When Hg₄Ca₃SrBa₂ (space group Pm) is calculated with MACE-MPA-0 (machine-learned potential), the volume is 36 Å³/atom.

When the (112̄0) surface plane of ZnSiSb₂ (space group R3m) (10.7 Å film) is calculated with PET-OMat-S (machine-learned potential), the surface energy is 0.4 J/m2.

We ran r²SCAN on the (010) surface plane of ZnHg₂Te₃ (space group Imm2) (20.6 Å film) and found that its ionization potential is 5.2 eV.

We ran PBE0@PBE on a two-dimensional (2D) nanosheet of HfSSe (space group P3m1) (1 layer) and found that its electron affinity is 4.3 eV.